We ran r2SCAN + SOC on Au2O(SeO3)2 [Pba2, no. 32] (remark: The undoped crystal's own electrons and holes change the coefficient by 10 μV/K or more up to 10¹⁸ per cm³ at 900 K, and the second set's often at heavier doping and lower temperature too. Those values hang on the gap, and on giving electrons and holes the same relaxation time. r2SCAN usually makes a gap too narrow. HSE06 gives these bands a gap of 3.03 eV; The holes are so heavy that they may hop rather than move in bands, which the calculation assumes) and found that its intrinsic Seebeck coefficient along the a axis at 900 K is -883 μV K⁻¹, its undoped thermopower at 900 K with ∇T along b is -1024 μV K⁻¹ and its thermoelectric power of the undoped crystal parallel to the c axis at 900 K is -952 μV K⁻¹.